According to SCAN, HgMgSeTe in R3m has a calculated band gap of 0.00 eV.
At the HSE06 level, GeO3Ti in P4mm shows a calculated band gap of 3.05 eV.
According to PBE0@PBE, a free-standing 2D crystal of S8Sn3Zr (-0.75% uniaxial strain in its plane, at right angles to a shortest lattice vector) has a calculated band gap of 2.39 eV.
At the HSE06@PBE level, AlAsGaSb in P3m1 (+2% biaxial strain in the (0001) plane, other dimensions held) shows a calculated band gap of 0.68 eV.
According to HSEsol, Cu2GaVSe4 in I-4 (on the lattice of Cu2GaAlSe4) has a calculated band gap of 1.68 eV.
At the HSE06@PBE level, zinc-blende GeC in F-43m (-2.25% biaxial strain in the (110) plane, other dimensions held) shows a calculated band gap of 2.20 eV.
At the PBE level, V2CO in R-3m (-1% biaxial strain in the (0001) plane) shows a calculated band gap of 0.00 eV.
At the LDA level, Cd2MgTe4Zn in Cm (+4.5% shear strain between [100] and [010]) shows a calculated band gap of 1.03 eV.